harmonic transition-state theory on r2SCAN+rVV10//rev-vdW-DF2 predicts that the surface reaction Al(C$_2$H$_5$)$_3$Cl_ads → Al(C$_2$H$_5$)$_2$Cl_ads + C$_2$H$_5$_ads on Al$_3$Ti(110), Al termination (remark: the same calculation in rev-vdW-DF2 missed its lab check on barriers; an earlier saddle may be higher; only an estimate, as no saddle converged; further bonds break past the saddle) has a log10(k$_f$/s⁻¹) at 200 °C of 9.2, a log10(k$_f$/s⁻¹) at 300 °C of 9.8, a log10(k$_f$/s⁻¹) at 400 °C of 10.3 and a base-10 logarithm of the per-site reverse rate constant in s⁻¹ at 300 °C and unit coverages of 6.6.
harmonic transition-state theory on rev-vdW-DF2 gives hydrogenation of the surface acac ligand to Hacac* by NH$_3$*, leaving NH$_2$*, on Mo(111) (Hacac: acetylacetone (enol), acac: acetylacetonate) (remark: this method missed its lab check on barriers) a log10 of the forward reaction rate per site in s⁻¹ at unit coverages and 200 °C of 1.3, a log10 of the forward reaction rate per site in s⁻¹ at unit coverages and 300 °C of 3.1, a log10 of the forward reaction rate per site in s⁻¹ at unit coverages and 400 °C of 4.4 and a base-10 logarithm of the per-site reverse rate constant in s⁻¹ at 300 °C and unit coverages of 7.3.
harmonic transition-state theory on RPBE//rev-vdW-DF2 predicts that the reaction RhCp(CO)2* → Rh(CO)2* + (Cp)* on Rh(111) precovered with 10.2 O per nm² (periodic surface cell of 1.57 square nanometres) (remark: the barrier may be far too high, as the path may not begin at the reactant's lowest pose; DFT didn't follow the whole path; may be too fast, as any rise to the separated fragments isn't counted; the reactant is unbound in this method, so this means little) has a log10(k$_f$/s⁻¹) at 200 °C of -21.5, a log10(k$_f$/s⁻¹) at 300 °C of -15.6 and a log10(k$_f$/s⁻¹) at 400 °C of -11.4.
harmonic transition-state theory on RPBE//rev-vdW-DF2 gives the reaction Mo(N(CH3)2)2(NH)* → Mo(N(CH3)2)(NH)* + N(CH3)2* on Mo/N-terminated β-Mo2N(001) (remark: only an estimate, as no saddle converged) a log10(k$_f$/s⁻¹) at 200 °C of 6.7, a log10(k$_f$/s⁻¹) at 300 °C of 7.8, a log10(k$_f$/s⁻¹) at 400 °C of 8.6 and a base-10 logarithm of the per-site reverse rate constant in s⁻¹ at 300 °C and unit coverages of 5.5.
harmonic transition-state theory on r2SCAN+rVV10//rev-vdW-DF2 predicts that the reaction Si(CH3)2(N(C(CH3)(NCH3))(CH3))* → Si(CH3)(N(C(CH3)(NCH3))(CH3))* + CH3* on Ni(111) (remark: the same calculation in rev-vdW-DF2 missed its lab check on barriers) has a log10(k$_f$/s⁻¹) at 200 °C of 5.8, a log10(k$_f$/s⁻¹) at 300 °C of 7.0, a log10(k$_f$/s⁻¹) at 400 °C of 7.9 and a base-10 logarithm of the per-site reverse rate constant in s⁻¹ at 300 °C and unit coverages of 5.7.
harmonic transition-state theory on r2SCAN+rVV10//rev-vdW-DF2 gives the reaction Ru(Me-amd)2(CO)* → Ru(Me-amd)2* + CO* on Ru(10-15) (Me-amd: N,N'-dimethylacetamidinate) (remark: the same calculation in rev-vdW-DF2 missed its lab check on barriers; an earlier saddle may be higher) a log10(k$_f$/s⁻¹) at 200 °C of 12.8, a log10(k$_f$/s⁻¹) at 300 °C of 12.9, a log10(k$_f$/s⁻¹) at 400 °C of 12.9 and a base-10 logarithm of the per-site reverse rate constant in s⁻¹ at 300 °C and unit coverages of 9.4.
harmonic transition-state theory on optB88-vdW//rev-vdW-DF2 gives CHC(O)CH$_2$O* dissociation to CH$_2$C(CH)O* + O* at the (111) surface of copper (remark: the same calculation in rev-vdW-DF2 missed its lab check on barriers) a log10(k$_f$/s⁻¹) at 200 °C of 2.7, a log10(k$_f$/s⁻¹) at 300 °C of 4.6, a log10(k$_f$/s⁻¹) at 400 °C of 5.9 and a base-10 logarithm of the per-site reverse rate constant in s⁻¹ at 300 °C and unit coverages of 8.6.
harmonic transition-state theory on RPBE//rev-vdW-DF2 gives the elementary step *C$_2$H$_6$ → 2 *CH$_3$ on the Ru/Si-terminated (110) facet of CsCl-structured RuSi (remark: the reactant is unbound in this method, so this means little) a log10(k$_f$/s⁻¹) at 200 °C of -19.6, a log10(k$_f$/s⁻¹) at 300 °C of -14.3 and a log10(k$_f$/s⁻¹) at 400 °C of -10.5.
harmonic transition-state theory on optB88-vdW//rev-vdW-DF2 predicts that the reaction Ir(cyclo[C(CHCH3)CHCHCHCH])* → Ir* + cyclo[C(CHCH3)CHCHCHCH]* on Ir(111) precovered with 5.8 O per nm² (periodic surface cell of 1.03 square nanometres) (remark: the same calculation in rev-vdW-DF2 missed its lab check on clean surfaces' barriers; the path may rise further; only an estimate, as no saddle converged) has a log10(k$_f$/s⁻¹) at 200 °C of -8.0, a log10(k$_f$/s⁻¹) at 300 °C of -4.8, a log10(k$_f$/s⁻¹) at 400 °C of -2.6 and a base-10 logarithm of the per-site reverse rate constant in s⁻¹ at 300 °C and unit coverages of -4.5.
harmonic transition-state theory on r2SCAN+rVV10//rev-vdW-DF2 predicts that H loss from CH$_3$CH$_2$CH$_3$* to give CH$_3$CH$_2$CH$_2$* and H* on the Si-terminated (210) facet of TiSi (axis convention b < c < a) (remark: the same calculation in rev-vdW-DF2 missed its lab check on barriers) has a log10(k$_f$/s⁻¹) at 200 °C of 1.3, a log10(k$_f$/s⁻¹) at 300 °C of 3.1, a log10(k$_f$/s⁻¹) at 400 °C of 4.4, a base-10 logarithm of the per-site reverse rate constant in s⁻¹ at 300 °C and unit coverages of 7.5 and a log10 of the reaction probability per gas-surface collision at 300 °C of -8.6.
harmonic transition-state theory on RPBE//rev-vdW-DF2 predicts that C5H7O2* (acac) → CH$_3$CCHC(CH$_3$)O* + O* on mixed Co/Si-terminated CoSi(100) (acac: acetylacetonate) (remark: the barrier may be too low, as DFT didn't follow the whole path) has a log10(k$_f$/s⁻¹) at 200 °C of 1.1, a log10(k$_f$/s⁻¹) at 300 °C of 3.0, a log10(k$_f$/s⁻¹) at 400 °C of 4.4 and a base-10 logarithm of the per-site reverse rate constant in s⁻¹ at 300 °C and unit coverages of 5.6.
harmonic transition-state theory on r2SCAN+rVV10//rev-vdW-DF2 predicts that CCCHCC* dissociation to CCCCC* + H* on the CoAl(110) surface exposing both Al and Co (remark: the same calculation in rev-vdW-DF2 missed its lab check on barriers; the slab's lower magnetic state isn't used) has a log10(k$_f$/s⁻¹) at 200 °C of -3.5, a log10(k$_f$/s⁻¹) at 300 °C of -0.6, a log10(k$_f$/s⁻¹) at 400 °C of 1.5 and a base-10 logarithm of the per-site reverse rate constant in s⁻¹ at 300 °C and unit coverages of 4.4.
harmonic transition-state theory on r2SCAN+rVV10//rev-vdW-DF2 gives the reaction OOH* → OH* + O* on W(110) (remark: the same calculation in rev-vdW-DF2 missed its lab check on barriers; the saddle is mainly another motion than the bond's breaking) a log10(k$_f$/s⁻¹) at 200 °C of 12.2, a log10(k$_f$/s⁻¹) at 300 °C of 12.2, a log10(k$_f$/s⁻¹) at 400 °C of 12.2 and a base-10 logarithm of the per-site reverse rate constant in s⁻¹ at 300 °C and unit coverages of -38.5.
harmonic transition-state theory on RPBE//rev-vdW-DF2 gives the decomposition of adsorbed Mo(CH$_3$C(CH$_2$)(CH$_3$)N) to an adsorbed Mo atom and adsorbed CH$_3$C(CH$_2$)(CH$_3$)N on the Si-terminated (110) surface of Mo$_3$Si (remark: the saddle has no imaginary mode on a rigid slab; an earlier saddle may be higher) a log10(k$_f$/s⁻¹) at 200 °C of 4.9, a log10(k$_f$/s⁻¹) at 300 °C of 6.3, a log10(k$_f$/s⁻¹) at 400 °C of 7.3 and a base-10 logarithm of the per-site reverse rate constant in s⁻¹ at 300 °C and unit coverages of 6.3.
harmonic transition-state theory on optB88-vdW//rev-vdW-DF2 gives AlH$_3$Br_ads → AlH$_3$_ads + Br_ads on aluminum-terminated Al$_3$Ta(110) (remark: the same calculation in rev-vdW-DF2 missed its lab check on barriers) a log10(k$_f$/s⁻¹) at 200 °C of 11.8, a log10(k$_f$/s⁻¹) at 300 °C of 12.0, a log10(k$_f$/s⁻¹) at 400 °C of 12.2 and a base-10 logarithm of the per-site reverse rate constant in s⁻¹ at 300 °C and unit coverages of 10.8.
harmonic transition-state theory on RPBE//rev-vdW-DF2 predicts that SiIN(C(CH$_3$)(NCH$_3$))(CH$_3$)_ad → SiN(C(CH$_3$)(NCH$_3$))(CH$_3$)_ad + I_ad on NiSi$_2$(111) (Si termination) has a log10(k$_f$/s⁻¹) at 200 °C of 10.4, a log10(k$_f$/s⁻¹) at 300 °C of 10.7, a log10(k$_f$/s⁻¹) at 400 °C of 11.0 and a base-10 logarithm of the per-site reverse rate constant in s⁻¹ at 300 °C and unit coverages of 8.0.
harmonic transition-state theory on rev-vdW-DF2 gives Cl atom transfer from adsorbed SiBr$_3$Cl to the Si-terminated C54-TiSi$_2$(111) surface, leaving SiBr$_3$* (remark: this method missed its lab check on barriers) a log10(k$_f$/s⁻¹) at 200 °C of 6.9, a log10(k$_f$/s⁻¹) at 300 °C of 7.9, a log10(k$_f$/s⁻¹) at 400 °C of 8.6, a base-10 logarithm of the per-site reverse rate constant in s⁻¹ at 300 °C and unit coverages of -0.4 and a log10 of the reaction probability per gas-surface collision at 300 °C of -5.4.
harmonic transition-state theory on RPBE//rev-vdW-DF2 predicts that the splitting of adsorbed cyclo[CH(SiI$_2$)CHCHCHCH] into surface-bound Cp and SiI$_2$ fragments on the RhSi(011) slab terminated by silicon (MnP-type phase, cell edges b < a < c) has a log10(k$_f$/s⁻¹) at 200 °C of 4.2, a log10(k$_f$/s⁻¹) at 300 °C of 5.8, a log10(k$_f$/s⁻¹) at 400 °C of 7.0 and a base-10 logarithm of the per-site reverse rate constant in s⁻¹ at 300 °C and unit coverages of 6.2.
harmonic transition-state theory on RPBE//rev-vdW-DF2 gives the reaction CoCp(CO)2* → Co(CO)2* + (Cp)* on Co/Si-terminated CoSi2(110) (remark: it probably has a faster way to split) a log10(k$_f$/s⁻¹) at 200 °C of 11.5, a log10(k$_f$/s⁻¹) at 300 °C of 11.9, a log10(k$_f$/s⁻¹) at 400 °C of 12.2, a base-10 logarithm of the per-site reverse rate constant in s⁻¹ at 300 °C and unit coverages of 6.7 and a log10 of the reaction probability per gas-surface collision at 300 °C of -4.1.
harmonic transition-state theory on optB88-vdW//rev-vdW-DF2 predicts that formation of cyclo[C(CH$_2$CH$_3$)CH$_2$CH$_2$CH$_2$CH$_2$]* and H* from cyclo[CH(CH$_2$CH$_3$)CH$_2$CH$_2$CH$_2$CH$_2$]* on the NiAl(110) facet with Al/Ni termination (remark: the same calculation in rev-vdW-DF2 missed its lab check on barriers; the barrier may be too low, as DFT didn't follow the whole path) has a log10(k$_f$/s⁻¹) at 200 °C of -2.3, a log10(k$_f$/s⁻¹) at 300 °C of 0.2, a log10(k$_f$/s⁻¹) at 400 °C of 2.0, a base-10 logarithm of the per-site reverse rate constant in s⁻¹ at 300 °C and unit coverages of 8.1 and a log10 of the reaction probability per gas-surface collision at 300 °C of -10.6.
harmonic transition-state theory on optB88-vdW//rev-vdW-DF2 predicts that the reaction SiHI* → SiH* + I* on Ni/Si-terminated NiSi(111) (remark: the same calculation in rev-vdW-DF2 missed its lab check on barriers) has a log10(k$_f$/s⁻¹) at 200 °C of 8.6, a log10(k$_f$/s⁻¹) at 300 °C of 9.3, a log10(k$_f$/s⁻¹) at 400 °C of 9.8 and a base-10 logarithm of the per-site reverse rate constant in s⁻¹ at 300 °C and unit coverages of 2.2.
harmonic transition-state theory on optB88-vdW//rev-vdW-DF2 gives the reaction Ti(CH3CH(CH3)OH)(CH3CH(CH3)O)N* → Ti(CH3CH(CH3)O)N* + CH3CH(CH3)OH* on N/Ti-terminated TiN(100) (remark: the same calculation in rev-vdW-DF2 missed its lab check on barriers) a log10(k$_f$/s⁻¹) at 200 °C of 4.8, a log10(k$_f$/s⁻¹) at 300 °C of 6.4 and a log10(k$_f$/s⁻¹) at 400 °C of 7.4.
harmonic transition-state theory on rev-vdW-DF2 predicts that the reaction TaH3(Cp)* → TaH2(Cp)* + H* on N-terminated ε-TaN(10-11) (remark: this method missed its lab check on barriers) has a log10(k$_f$/s⁻¹) at 200 °C of 7.9, a log10(k$_f$/s⁻¹) at 300 °C of 8.9, a log10(k$_f$/s⁻¹) at 400 °C of 9.6 and a base-10 logarithm of the per-site reverse rate constant in s⁻¹ at 300 °C and unit coverages of 4.4.
harmonic transition-state theory on optB88-vdW//rev-vdW-DF2 gives the reaction between adsorbed Ir(CH$_2$CHCH$_2$)$_3$ and one hydrogen adatom yielding surface-bound Ir(CH$_2$CHCH$_2$)$_2$ and CH$_3$CHCH$_2$ on the Si-terminated (011) face of IrSi (axes chosen so that b < a < c) (remark: the same calculation in rev-vdW-DF2 missed its lab check on barriers; DFT didn't follow the whole path) a log10 of the forward reaction rate per site in s⁻¹ at unit coverages and 200 °C of 3.4, a log10 of the forward reaction rate per site in s⁻¹ at unit coverages and 300 °C of 5.2, a log10 of the forward reaction rate per site in s⁻¹ at unit coverages and 400 °C of 6.4 and a base-10 logarithm of the per-site reverse rate constant in s⁻¹ at 300 °C and unit coverages of -6.3.